Calculated properties

According to r2SCAN meta-GGA, B1 SrS (+2% uniaxial deformation along [001]) has a lowest optical phonon frequency at Γ (imaginary shown as negative) of 156.0 cm-1.

According to MACE-MPA-0 (machine-learned potential), GeNbCSn (#156) has a lowest optical phonon frequency at Γ (imaginary shown as negative) of -40.29 cm-1.

At the GGA-PBE level, Sc<sub>2</sub>AlGa<sub>3</sub>N<sub>6</sub> (#8) shows a lowest optical phonon frequency at Γ (imaginary shown as negative) of -88.18 cm-1.

At the PET-OMat-S (machine-learned potential) level, BiTiAl2O6 (R3) shows a lowest optical phonon frequency at Γ (imaginary shown as negative) of 123.5 cm-1.